Calculated properties

crystal	symmetry	functional	ρ [g/cc]	energy above the lowest-energy combination of other phases [meV/atom]	E_coh [eV/atom]
Cs5I4Br	P4/m	r²SCAN+rVV10	4.61	6	2.97